rutile SnO₂, Y_{Sn}, charge 0, spin 1/2, about Cs symmetry, nucleus: Sn with 6 O at 2.03 to 2.08 Å, 4.96 Å from the atom with the most spin, mean of 2 alike
functional: r²SCAN on HSE06 geometries
remark: the isotropic part lacks core polarization
isotropic ¹¹⁹Sn hyperfine coupling constant A_iso: 23.7 MHz
anisotropic part (A∥ − a)/2 of the ¹¹⁹Sn hyperfine interaction: -0.41 MHz